Computed values

Task: estimate the r²SCAN+rVV10 result for a (10-1)-oriented Hg2PoSe surface in P2/m.
Answer: surface energy 0.26 J/m2

Q: What does r2SCAN give for a (221)-oriented SiB4As3 surface in P-43m?
A: The surface energy is 1.61 J/m2.

Task: estimate the r²SCAN+rVV10 result for a (100)-oriented K2Mg4Bi2TeSe surface in P2_1.
Answer: surface energy 0.46 J/m2

Q: What does r2SCAN give for a (10-11)-oriented MgBeSi2C3 surface in P6_3/mmc?
A: The surface energy is 2.18 J/m2.

Q: What does r²SCAN+rVV10 give for the (11-2) surface of AgMg2InSe4 in Cm?
A: The surface energy is 0.57 J/m2.

Q: What does r²SCAN+rVV10 give for a (10-3)-oriented PbSe3 surface in P2_1/m?
A: The surface energy is 0.26 J/m2.

Q: What does r2SCAN give for a (201)-oriented LaSiAs2P surface in P2_1?
A: The surface energy is 0.62 J/m2.

Task: estimate the r2SCAN result for a (001)-oriented Ba2PbInTi2Nb2O12 surface in P-4m2.
Answer: surface energy 0.80 J/m2

Q: What does PBEsol give for a (100)-oriented hollandite KIr4O8 surface in I4/m?
A: The surface energy is 1.05 J/m2.

Task: estimate the r2SCAN result for a (101)-oriented MgSb2Se2S2 surface in Pnma.
Answer: surface energy 0.18 J/m2

Task: estimate the r2SCAN result for the (100) surface of Sc2Rh6B in Fm-3m.
Answer: surface energy 2.40 J/m2

Task: estimate the r2SCAN result for a (001)-oriented SrMo4O8 surface in P-1 (remark: may be polar).
Answer: surface energy 1.13 J/m2